DFT results

Q: What does r2SCAN give for Hf5ZnB8 (space group R-3m)?
A: The energy relative to the most stable decomposition products is 23 meV atom⁻¹ and the DOS at the Fermi level is 0.15 per eV per atom.

Task: estimate the r²SCAN+rVV10 result for the rhombohedral LaAlO3 (01-12)/Cu2ZnGeS4 (001) interface.
Answer: shortest film–substrate distance 1.88 Å